Computed values

crystal & symmetry & system & theory & remark & result \\
\hline
Mg$_2$YSi$_2$ & P4/mmm, no. 123 & neutral Si-on-Mg antisite defect (SiMg) (site 2 of 2), 30-atom simulation cell & GGA-PBEsol & - & D(E) averaged from about 0.4 eV below to about 0.4 eV above E$_F$ 0.389 states/eV per atom \\
K2MnH6 & Fm-3m & - & vdW-DF-cx+SOC & - & largest on-site spin moment 3.059 μ_B; maximum magnitude of the site-projected orbital moment 0.001 μ_B \\
ScTi$_5$N$_6$ & C2/m, no. 12 & S at the N position (SN) (site 2 of 2), 1 of 24 replaced & HSEsol & - & D(E) averaged from about 0.4 eV below to about 0.4 eV above E$_F$ 0.293 states/eV per atom \\
Pd$_8$AuSn$_2$ & C2/m, no. 12 & - & PET-OMAD-S (machine-learned potential) & without LO-TO splitting & highest Γ-point phonon frequency 212 cm⁻¹ \\
Ti$_2$TeSe$_6$ & C2/m, no. 12 & nanosheet, 1L nanosheet & MS-B86bl & - & ionization energy 5.3 eV \\
Sc$_5$SbTe$_4$ & I4/m, no. 87 & S at the Te position (STe), 1 of 12 replaced & GGA-PBEsol & - & D(E) averaged from about 0.4 eV below to about 0.4 eV above E$_F$ 0.603 states/eV per atom \\
CdGePAs & Cc, no. 9 & - & GLLB-SC & - & conduction-band effective mass 0.05 m0 \\
Ti$_7$WCu$_8$ & Amm2, no. 38 & neutral vacant Ti site (VTi) (site 2 of 5), 32 atoms per supercell, pure elements as reference & r²SCAN+SOC & doubtful: it includes the strain energy of another functional's geometry & formation enthalpy 3.3 eV \\
Cu2CrSe4 & - & Bi substituting for Cu in a sheet, 1 in 8 & r²SCAN & - & workfunction 5.3 eV \\
NaZn$_2$GaO$_4$ & I$\bar{4}$2m, no. 121 & - & GGA-PBEsol & - & θ$_D$ from elastic constants 388.2 K \\
VW$_3$Cr$_4$ & P4/mmm, no. 123 & - & GGA-PBEsol & - & B$_0$ 285 GPa \\
Cd$_3$ZnS$_3$Te & Cm, no. 8 & (010) slab, 6.2 Å thick & r²SCAN+SOC & doubtful: it includes the strain energy of another functional's geometry & surface formation energy 0.3 J m⁻² \\